unsupported (111) nanosheet comprising 4 cationic layers of orthorhombic Pca21-ZrO₂, polar axis: c, cell area: 46 Å², adsorbed H₂O: 4 per face, H⁺ moved from positive to negative face: 1
functional: r2SCAN+rVV10
remark: not checked against measurements
surface stress along the 7.17 Å cell edge (tensile positive): 1.03 N/m
surface stress component perpendicular to the 7.17 Å axis (positive in tension): 0.67 N/m
absolute off-diagonal component of the surface stress tensor, with one axis along the 7.17 Å cell edge: 0.01 N/m